Simulation summary

compound & space group & system & method & m$_{e}$* [m0] \\
\hline
Ge$_{2}$N$_{2}$O & Cc & -0.5% strain applied along the [010] axis & optB86b-vdW & 0.31 \\